Computed values

4H-SiC [P63mc], Sc on Si's site next to interstitial F, 4H polytype, charge -1, spin 1/2, on the quasi-cubic site of Si, about C1 symmetry, nucleus: C with 4 Si at 1.87 to 1.90 Å, 2.69 Å from the atom with the most spin | r²SCAN on HSE06 geometries (remark: this charge is never the stable one) | net unpaired spin inside the atomic Voronoi polyhedron: 0.085 electrons
amorphous In-Ga oxide (In:Ga = 1:2), Ga atom (bonded to 4 O at 1.80 to 1.91 Å) (the 3rd highest in coupling of 3 such), defect-free, quenched sample 7 | HSE06 on r²SCAN geometries (remark: such values missed their lab check; a learned potential made the glass; the sign means little, as η is near 1) | gallium-71 quadrupolar coupling C_Q: -19.9 MHz